DFT results

Q: What does r2SCAN meta-GGA give for tetragonal ordered CdS0.2Se0.8 [I-4, No. 82]?
A: The me* is 0.10 mₑ.

Q: What does GGA-PBEsol give for tetragonal K2NaO4P [I-4, No. 82]?
A: The me* is 0.49 mₑ.

Q: What does GGA-PBEsol give for trigonal ordered Ga0.625Al0.375Sb [P3m1, No. 156] (remark: doubtful: the gap is so narrow that the bands may be inverted)?
A: The me* is 0.05 mₑ.

Q: What does vdW-DF-cx give for ScAlO3 [Pmc21]?
A: The me* is 1.52 mₑ.

Task: estimate the r2SCAN meta-GGA result for rhombohedral ordered Cs0.5Li0.5H [R3m, No. 160].
Answer: me* 0.61 mₑ

Q: What does GGA-PBEsol give for InGaSb2O8 [P-1]?
A: The me* is 0.21 mₑ.

Task: estimate the LDA+SOC result for tetragonal Fr2H3K [I4/mmm, No. 139].
Answer: me* 0.53 mₑ

Task: estimate the GGA-PBEsol result for rhombohedral ClCuO2Sr2 [R-3m, No. 166].
Answer: me* 0.63 mₑ